{"formula": "first transition state in the aqueous cleavage of the Ga-O bond of Ga(OH)2(H2O)-OIn(OH)2(H2O) (a cluster model of an oxide of In, Ga, Zn or Sn, such as IGZO or ITO) by H3PO4", "case": "3 further explicit waters, etchant at 1 mol/L, a path on which the metal first binds the new group; at this point: Ga-O forms and H transfer", "xc": "ωB97M-V/SMD//B3LYP-D4", "Ga-O Wiberg bond order (bond to the leaving group)": 0.47, "intrinsic atomic orbital charge on the central Ga [e]": 1.33, "intrinsic atomic orbital charge on the leaving O [e]": -0.85, "Ga-O Wiberg bond order (forming bond)": 0.32}
{"formula": "the second transition state in the aqueous cleavage of the Ga-O bond of Ga(OH)2(H2O)-OGa(OH)2(H2O) (a cluster model of Ga2O3) by HF2⁻", "case": "3 further explicit waters, etchant at 1 mol/L, a path on which the metal first binds the new group; at this point: Ga-F forms and H transfer", "xc": "ωB97M-V/SMD//B3LYP-D4", "Ga-O Wiberg bond order (bond to the leaving group)": 0.49, "intrinsic atomic orbital charge on the central Ga [e]": 1.39, "intrinsic atomic orbital charge on the leaving O [e]": -0.83, "Ga-F Wiberg bond order (forming bond)": 0.10}
{"formula": "first transition state in the aqueous cleavage of the Ga-O bond of Ga(OH)2(H2O)-OGa(OH)2(H2O) (a cluster model of Ga2O3) by two HF", "case": "3 further explicit waters, etchant at 1 mol/L, its parts already together, a path on which the metal first binds the new group; at this point: Ga-F forms", "xc": "ωB97M-V/SMD//B3LYP-D4", "Ga-O Wiberg bond order (bond to the leaving group)": 0.55, "intrinsic atomic orbital charge on the central Ga [e]": 1.42, "intrinsic atomic orbital charge on the leaving O [e]": -0.83, "Ga-F Wiberg bond order (forming bond)": 0.12}
{"formula": "second intermediate in the aqueous cleavage of the Ga-O bond of Ga(OH)2(H2O)-OIn(OH)2(H2O) (a cluster model of an oxide of In, Ga, Zn or Sn, such as IGZO or ITO) by HF with H3O⁺", "case": "3 further explicit waters, etchant at 1 mol/L, its parts already together, a path on which the metal first binds the new group; at this point: with the bond whole and a new group other than water on the metal", "xc": "ωB97M-V/SMD//B3LYP-D4", "Ga-O Wiberg bond order (bond to the leaving group)": 0.23, "intrinsic atomic orbital charge on the central Ga [e]": 1.39, "intrinsic atomic orbital charge on the leaving O [e]": -0.69, "Ga-F Wiberg bond order (new bond)": 0.52}
{"formula": "intermediate in the aqueous cleavage of the Ga-O bond of Ga(OH)2(H2O)-OSn(OH)3 (a cluster model of an oxide of In, Ga, Zn or Sn, such as IGZO or ITO) by F⁻", "case": "3 further explicit waters, etchant at 1 mol/L, a path on which the metal first binds the new group; at this point: with the bond whole and a new group other than water on the metal", "xc": "ωB97M-V/SMD//B3LYP-D4", "Ga-O Wiberg bond order (bond to the leaving group)": 0.47, "intrinsic atomic orbital charge on the central Ga [e]": 1.34, "intrinsic atomic orbital charge on the leaving O [e]": -0.84, "Ga-F Wiberg bond order (new bond)": 0.45}
{"formula": "the transition state in the aqueous cleavage of the Ga-O bond of Ga(OH)2(H2O)-OSi(OH)3 (a cluster model of a silicate of Ga) by acid hydrolysis with H3O⁺", "case": "3 further explicit waters, etchant at 1 mol/L, hydrolysis; at this point: Ga-O breaks", "xc": "ωB97M-V/SMD//B3LYP-D4", "Ga-O Wiberg bond order (bond to the leaving group)": 0.13, "intrinsic atomic orbital charge on the central Ga [e]": 1.40, "intrinsic atomic orbital charge on the leaving O [e]": -0.87}
{"formula": "the intermediate in the aqueous cleavage of the Ga-O bond of Ga(OH)2(H2O)-OGa(OH)2(H2O) (a cluster model of Ga2O3) by HF with H3O⁺", "case": "3 further explicit waters, etchant at 1 mol/L, its parts already together, a path on which the metal first binds the new group; at this point: with the bond whole and a new group other than water on the metal", "xc": "ωB97M-V/SMD//B3LYP-D4", "Ga-O Wiberg bond order (bond to the leaving group)": 0.43, "intrinsic atomic orbital charge on the central Ga [e]": 1.37, "intrinsic atomic orbital charge on the leaving O [e]": -0.82, "Ga-F Wiberg bond order (new bond)": 0.53}
{"formula": "transition state 3 of the Ga(OH)2(H2O)-OGa(OH)2(H2O) + HF2⁻ reaction in water (Ga–O scission pathway, cluster model of Ga2O3)", "case": "3 further explicit waters, etchant at 1 mol/L, a path on which the metal first binds the new group; at this point: Ga-O breaks", "xc": "ωB97M-V/SMD//B3LYP-D4", "Ga-O Wiberg bond order (bond to the leaving group)": 0.12, "intrinsic atomic orbital charge on the central Ga [e]": 1.41, "intrinsic atomic orbital charge on the leaving O [e]": -0.87}